Simulation summary

[r2SCAN+D3(BJ)-ATM] Al2SrTe4 in Cccm, no. 66 (remark: doubtful): orientationally averaged effective hole mass (harmonic average) = 0.540 m0